DFT results

[HSE06] CsRbLi2Se2 (space group No. 99): calculated smallest direct gap = 3.293 eV
[HSE06] GaAlN2 (space group No. 160): calculated smallest direct gap = 4.020 eV